Calculated properties

compound  symmetry  system  method  remark  result
ordered Hf0.5Zr0.5O2  Pc  (C_O–Ga_Hf) defect complex, chemically ordered alloy, most stable configuration at every charge state  HSE06  not checked against measurements  change in formation energy at a hydrostatic volume change of -1.5% (charge +1, Fermi level at the valence band top) 67 meV; change in formation energy at a hydrostatic volume change of +1.5% (charge +1, Fermi level at the valence band top) -84 meV; change in formation energy at -2% biaxial strain in the (001) plane (charge +1, Fermi level at the valence band top) -105 meV; change in formation energy at +2% biaxial strain in the (001) plane (charge +1, Fermi level at the valence band top) -8 meV; change in formation energy at -1% strain under uniaxial stress along [100] (charge +1, Fermi level at the valence band top) 22 meV; change in formation energy at +1% strain under uniaxial stress along [100] (charge +1, Fermi level at the valence band top) -36 meV
corundum (Al2O3)  -  (Ga_Al–Y_Al) defect complex, most stable configuration of each charge state  HSE06  not checked against measurements  change in formation energy at a hydrostatic volume change of -1.5% (charge 0) 395 meV; change in formation energy at a hydrostatic volume change of +1.5% (charge 0) -386 meV; change in formation energy at -2% biaxial strain in the (001) plane (charge 0) 1061 meV; change in formation energy at +2% biaxial strain in the (001) plane (charge 0) -998 meV; change in formation energy at -1% strain under uniaxial stress along [100] in the most favourable orientation (charge 0) 180 meV; change in formation energy at +1% strain under uniaxial stress along [100] in the most favourable orientation (charge 0) -181 meV
4H-SiC  P63mc  Be on Si's site next to Ti on Si's site, in its lowest form at each charge  HSE06  the spin is unsure; not checked against measurements  change in formation energy at a hydrostatic volume change of -1.5% (charge 0) 85 meV; change in formation energy at a hydrostatic volume change of +1.5% (charge 0) -91 meV; change in formation energy at -2% biaxial strain in the (001) plane (charge 0) 217 meV; change in formation energy at +2% biaxial strain in the (001) plane (charge 0) -366 meV; change in formation energy at -1% strain under uniaxial stress along [100] in the most favourable orientation (charge 0) 26 meV; change in formation energy at +1% strain under uniaxial stress along [100] in the most favourable orientation (charge 0) -82 meV
alpha-quartz GeO2  P3121  F on O's site next to F on O's site, in its lowest form at each charge  HSE06  the pair may not be bound; not checked against measurements  change in formation energy at a hydrostatic volume change of -1.5% (charge -2, Fermi level at the valence band top) 9 meV; change in formation energy at a hydrostatic volume change of +1.5% (charge -2, Fermi level at the valence band top) -10 meV; change in formation energy at -2% biaxial strain in the (001) plane (charge -2, Fermi level at the valence band top) 88 meV; change in formation energy at +2% biaxial strain in the (001) plane (charge -2, Fermi level at the valence band top) -118 meV; change in formation energy at -1% strain under uniaxial stress along [100] in the most favourable orientation (charge -2, Fermi level at the valence band top) 19 meV; change in formation energy at +1% strain under uniaxial stress along [100] in the most favourable orientation (charge -2, Fermi level at the valence band top) -32 meV
rhombohedral LaAlO3  -  (Si_Al–Vac_La) defect complex, most stable configuration of each charge state  HSE06  rough, as the host's stress is far from linear; the supercell may bias an open shell's anisotropy; not checked against measurements  change in formation energy at a hydrostatic volume change of -1.5% (charge -1, Fermi level at the valence band top) -122 meV; change in formation energy at a hydrostatic volume change of +1.5% (charge -1, Fermi level at the valence band top) 112 meV; change in formation energy at +2% biaxial strain in the (001) plane (charge -1, Fermi level at the valence band top) 160 meV; change in formation energy at -1% strain under uniaxial stress along [100] in the most favourable orientation (charge -1, Fermi level at the valence band top) -119 meV
zinc-blende InP  F-43m  Au on In's site, in its lowest form at each charge  HSE06  -  change in formation energy at a hydrostatic volume change of -1.5% (charge -2, Fermi level at the valence band top) -42 meV; change in formation energy at a hydrostatic volume change of +1.5% (charge -2, Fermi level at the valence band top) 38 meV; change in formation energy at -2% biaxial strain in the (001) plane in the most favourable orientation (charge -2, Fermi level at the valence band top) -208 meV; change in formation energy at +2% biaxial strain in the (001) plane in the most favourable orientation (charge -2, Fermi level at the valence band top) -214 meV; change in formation energy at -1% strain under uniaxial stress along [110] in the most favourable orientation (charge -2, Fermi level at the valence band top) -116 meV; change in formation energy at +1% strain under uniaxial stress along [110] in the most favourable orientation (charge -2, Fermi level at the valence band top) -54 meV
α-quartz SiO2  P3_221  (Al_Si–Cu_i) defect complex, most stable configuration of each charge state  HSE06  not checked against measurements  change in formation energy at a hydrostatic volume change of -1.5% (charge 0) 66 meV; change in formation energy at a hydrostatic volume change of +1.5% (charge 0) -62 meV; change in formation energy at -2% biaxial strain in the (001) plane (charge 0) 197 meV; change in formation energy at +2% biaxial strain in the (001) plane (charge 0) -176 meV; change in formation energy at -1% strain under uniaxial stress along [100] in the most favourable orientation (charge 0) 30 meV; change in formation energy at +1% strain under uniaxial stress along [100] in the most favourable orientation (charge 0) -57 meV
rutile SnO2  -  (Sb_Sn–Zn_Sn) defect complex, most stable configuration of each charge state  HSE06  the supercell may bias an open shell's anisotropy; not checked against measurements  change in formation energy at a hydrostatic volume change of -1.5% (charge 0) -21 meV; change in formation energy at a hydrostatic volume change of +1.5% (charge 0) 11 meV; change in formation energy at -2% biaxial strain in the (001) plane (charge 0) -13 meV; change in formation energy at +2% biaxial strain in the (001) plane (charge 0) -41 meV; change in formation energy at -1% strain under uniaxial stress along [100] in the most favourable orientation (charge 0) -1 meV; change in formation energy at +1% strain under uniaxial stress along [100] in the most favourable orientation (charge 0) -2 meV